* Ti2VRh intermetallic [P4/mmm, No. 123]: r²SCAN density of electronic states at ε_F 0.78 per eV per atom